DFT results

We ran r2SCAN on lead cadmium tin sulfide (Pb2Cd2SnS5) in R3m and found that its harmonic average of the effective mass of holes over crystal directions is 0.358 m0.